Compound	Symmetry	System	Functional	Remark	Result
Ruddlesden-Popper Sr3Ti2O7	-	(001) film at -2% biaxial strain, space group Ccce, the ideal Ruddlesden-Popper cell's axes a ≤ b, single domain at 0 K and fixed strain	DFT (LDA)	the same calculation in r2SCAN+rVV10 missed its lab check	out-of-plane εr between E = −1 and +1 MV/cm 31.8; change in out-of-plane polarization from 0 to 1 MV/cm 2.73 μC cm⁻²; energy-storage density W at 1 MV/cm normal to the film 1.37 J/cm³
Al3Sc	Pm-3m	L12 structure, in shear on (111) along [1-10], other stresses relaxed	DFT-r2SCAN	-	lowest phonon frequency on a small supercell's q-grid at shear strain γ = 17.5% (zone-center acoustic modes omitted, negative for an unstable mode) 3.83 THz
an O vacancy with added F near the interface of amorphous Al2O3 on amorphous InGaZn4O7	-	0.2 Å into the amorphous InGaZn4O7 from interface 2	DFT-HSE06	one site in one model; a lower structure may be missing; includes a wider rearrangement of the stack; not checked against measurements	fluorine binding energy with respect to interstitial F 7.0 Å into amorphous InGaZn4O7 (positive = bound), Fermi level at the valence-band maximum of amorphous InGaZn4O7 -0.67 eV; energy to release F to an interstitial site 7.0 Å into amorphous InGaZn4O7, Fermi level at mid-gap of amorphous InGaZn4O7 1.80 eV
adsorbate-free Ta(110) surface	-	ordered monolayer of the carboxylic acid C19H38O2 (R-COOH → RCOO* + ½ H2, R = octadecyl), areal density 3.72 nm⁻², 2-molecule supercell	BEEF-vdW on rev-vdW-DF2 geometries	not checked against measurements; a carboxylate has bent over, and binds through its carbon too	average reaction energy per adsorbate (uncoated surface and gas as reference, negative = favourable) -3.50 eV
otherwise H-covered 4H-SiC(11-20)	-	reaction SiH2Cl2(g) → SiHCl2* + H* (dissociative adsorption; SiHCl2 goes to the C atom and H to the Si atom) at two bonded surface atoms (bare Si and bare C), slab model with a 1.07 nm² lateral cell	transition-state theory on rev-vdW-DF2//r2SCAN+rVV10	r2SCAN+rVV10 missed its lab check on barriers	lg(r/s⁻¹) per free surface site, gas → TS, 1 Torr, 1100 °C 2.0; lg(r/s⁻¹) per free surface site, gas → TS, 1 Torr, 1350 °C 2.0; lg(r/s⁻¹) per free surface site, gas → TS, 1 Torr, 1600 °C 2.0; common logarithm of the rate constant in s⁻¹ for the adsorbed reactant to cross the barrier at 1100 °C 11.4; common logarithm of the rate constant in s⁻¹ for the adsorbed reactant to cross the barrier at 1350 °C 11.5
subsurface interstitial N under the Ni/Si-terminated NiSi(111) surface	-	axes b < a < c, the most weakly bound atom of an adsorbed layer of 5.2 N atoms/nm² (4 per cell), with the others left on the surface, most stable site 2.15 to 4.3 Å deep	RPBE on rescaled rev-vdW-DF2 geometries	the same calculation in rev-vdW-DF2 missed its lab check on pure metals; the layer reconstructs the surface, and other reconstructions may be lower	energy referenced to nitrogen adsorbed on the surface 2.27 eV
bare Ru(0001) slab	-	F atom (in F3W; bonded to W, and to Ru of the surface; one of 2 alike) of the adsorbed product of the step WF4* → WF3* + F* (earlier: WF6 dissociates at its bond to F, then the fragment gives F to the face), adsorbed at a surface density of 0.99 × 10¹⁴ per cm²	RPBE ΔSCF on r2SCAN+rVV10 geometries	not checked against measurements; the product may have lower forms	BE(F 1s) + Φ(adsorbate-free surface) − BE(F 1s, F bonded to W in WF6 gas) -4.16 eV
In (indium)	I4/mmm, #139	r2SCAN-optimized geometry	r2SCAN + SOC + Boltzmann transport with a constant mean free path	the same calculation in r2SCAN missed its lab check; the mean Hall coefficient's sign depends on the scattering that is assumed	weak-field ordinary Hall coefficient at 295 K with the magnetic field along the a axis -0.273 ×10⁻¹⁰ m³/C; 295 K low-field ordinary Hall coefficient (B along c, electrons negative, holes positive) 0.973 ×10⁻¹⁰ m³/C; orientationally averaged weak-field ordinary Hall coefficient at 295 K 0.142 ×10⁻¹⁰ m³/C
Al self-diffusion along the Σ11 (113)[1-10] symmetric tilt grain boundary in fcc Al	-	-	DFT-PBEsol	the same calculation in r2SCAN missed its lab check; may depend on the cell's width	activation energy difference relative to bulk diffusion, along the easiest direction -0.51 eV
reduced-density amorphous InGaZnO4 (ρ = 5.53 g cm⁻³)	-	O atom (bonded to 1 In, 1 Ga and 1 Zn; 2.82 Å from the defect) at an O vacancy holding two H (charge 0; as two H on metals; the missing O was bonded to 1 In and 2 Ga; nearest metals Ga at 1.6 Å, In at 2.2 Å, Ga at 2.5 Å, Zn at 2.9 Å and Ga at 3.6 Å)	HSE06 on r2SCAN geometries	such values missed their lab check; a learned potential made the glass	¹⁷O NMR quadrupolar coupling parameter C_Q -4.59 MHz
initially unpassivated nickel (111) surface with sulfur adsorbed to an areal density of 1.6 atoms/nm²	-	reaction H2S(g) → S(surface) + H2(g), periodic surface cell, 0.62 nm² in area	RPBE//r2SCAN+rVV10	r2SCAN+rVV10 missed its lab check; its electronic state is in doubt	mean differential reaction energy over the range from zero to this coverage -1.45 eV
a 6-atom Ni cluster on bare TiN(111), ending in Ti	-	lowest form found, unreacted with the surface	DFT-PBEsol	the same calculation in r2SCAN+rVV10 missed its lab check; includes a change of the slab's own moment; the program warned about an electronic state; the slab's magnetism may be an artefact	detachment energy of one atom to an isolated adatom 0.68 eV